DFT results

- wurtzite GaN, complex of the N self-interstitial and Mn at the Ga position, charge +1, spin 2, about Cs symmetry, nucleus: Ga with 4 N at 1.94 to 1.97 Å, 3.16 Å from the atom with the most spin, mean of 2 alike: HSE (remark: a state with opposed spins is lower; not HSE06's ground state; the sign means little, as η is near 1) CQ(⁶⁹Ga) 7.24 MHz, ηQ 0.99